| formula | space group | case | theory | remark | result | measured |
|---|---|---|---|---|---|---|
| BiH$_{2}$NbO$_{6}$ | #148 | - | DFT-PBE | - | calculated smallest direct gap 1.452 eV | - |
| Mg$_{4}$N | #221 | - | DFT-PBEsol | without LO-TO splitting | top optical phonon 403 cm⁻¹ | - |
| MgO$_{2}$Sn | #74 | Imm2 order | TPSS | doubtful: it includes the strain energy of another functional's geometry | energy relative to the Imma order 0.002 meV/atom | - |
| ordered Li$_{0.5}$K$_{0.5}$TaO$_{3}$ | #146 | - | DFT-PBE | - | density 6.493 g/cm³; mean distance to the nearest neighbour 2.025 Å; lattice constant a 5.629 Å; lattice constant c 14.09 Å; mean distance from the K site to its 3 nearest neighbours 2.759 Å | - |
| Ga3As2P | I-4m2 | - | DFT-PBE | - | energy of formation -0.37 eV per atom | - |
| iron(III) vanadate (FeVO$_{4}$) | #65 | - | DFT-PBE | doubtful: it includes the strain energy of another functional's geometry | energy of formation -1.77 eV per atom | FeVO4 (P-1): formation enthalpy = -277.72 kcal/mol (298 K) |
| Au$_{2}$P$_{2}$Y | #139 | - | DFT-PBE | without LO-TO splitting | top optical phonon 305 cm⁻¹ | - |
| AgBrClNa | #160 | - | DFT-PBE | - | mean electron mass 0.31 electron masses | - |